DFT results

Q: What does r2SCAN give for a dilute In solute in MnCo2Ga8 (Cmmm) (remark: it replaces Ga)?
A: The solution energy at the solubility limit is 0.16 eV and the ΔV is 7.1 Å³ per solute atom.

Task: estimate the r2SCAN+rVV10 result for copper dissolved at low concentration in BaAs3 (C2/m, No. 12) (remark: it replaces As).
Answer: solution energy at the solubility limit 0.96 eV and ΔV -1.9 Å³ per solute atom

Task: estimate the r2SCAN+rVV10 result for copper dissolved at low concentration in ordered InSb0.25As0.75 (P-43m, No. 215) (remark: it replaces In).
Answer: solution energy at the solubility limit 1.35 eV and ΔV -21.5 Å³ per solute atom

Q: What does r2SCAN give for a dilute O_{N} center in ordered Zr0.5Ti0.5N (P4/mmm, No. 123)?
A: The solution energy at the solubility limit is 0.32 eV and the ΔV is 1.4 Å³ per solute atom.

Q: What does r2SCAN give for copper dissolved at low concentration in Ti7AlN8 (Fm-3m, No. 225) (remark: it replaces Al)?
A: The solution energy at the solubility limit is 0.59 eV and the ΔV is 2.5 Å³ per solute atom.

Q: What does r2SCAN give for tellurium dissolved at low concentration in delta-NbN (remark: it replaces N)?
A: The solution energy at the solubility limit is 6.49 eV and the ΔV is 23.5 Å³ per solute atom.

Q: What does r2SCAN give for a dilute Si solute in L12 Cu3Au (Pm-3m) (remark: it replaces Au)?
A: The solution energy at the solubility limit is 0.49 eV and the ΔV is -4.6 Å³ per solute atom.

Q: What does r2SCAN give for manganese dissolved at low concentration in C15 Co2Ti (remark: it replaces Ti)?
A: The solution energy at the solubility limit is -0.04 eV, the ΔV is -1.4 Å³ per solute atom and the impurity magnetic moment is 3.7 Bohr magnetons.